Calculated properties

When VMoGe4 (Pmc21) is calculated with PET-OMat-S (machine-learned potential), the bulk modulus is 139 GPa.